DFT results

We ran TM on Cu₄Zn₂Si₂Se₅S₃ in P1 (remark: doubtful: it includes the strain energy of another functional's geometry) and found that its energy relative to the composition-weighted average of Cu₂ZnSiS₄ and Cu₂ZnSiSe₄ in their Pmn21 forms is 1.770 meV per atom.